Computed values

Task: estimate the r2SCAN meta-GGA result for Pb₄CdTe₅ (space group I4/mmm) (+2% isotropic strain within the (001) plane).
Answer: calculated bandgap 0.49 eV

Task: estimate the r2SCAN meta-GGA result for MgV₂O₆ (space group C2/m).
Answer: median optical transition energy E_med 6.151 eV

Q: What does r2SCAN meta-GGA give for MnAu₈Cu₂ (space group C2/m)?
A: The average volume per atom is 16.3 Å3/atom.

Task: estimate the PET-OMat-S (machine-learned potential) result for Pt₃In₂ (space group P6₃/mmc) (-1% axial strain in the [1-100] direction).
Answer: average volume per atom 19.4 Å3/atom

Q: What does r2SCAN50 give for KBa2O6Br (space group R-3) (on the lattice of KBa2O6I)?
A: The E_onset (α = 10 μm⁻¹) is 7.928 eV, the 589 nm reflectivity is 6.508 %, the index of refraction at 589 nm is 1.685, the extinction coefficient k at 589 nm is 0.000, the index of refraction at 193 nm is 1.821 and the extinction coefficient k at 193 nm is 0.000.

Q: What does rVV10 give for CAl₄Cl₆O (space group R3m)?
A: The average volume per atom is 26.0 Å3/atom.

Task: estimate the HSE06 hybrid DFT result for YTaGe (space group P4/nmm).
Answer: average volume per atom 21.1 Å3/atom

Task: estimate the PET-OMat-S (machine-learned potential) result for Sc₂MnRuCo₄C₂ (space group I4/mmm) (remark: without LO-TO splitting).
Answer: top zone-centre optical mode 691 cm^-1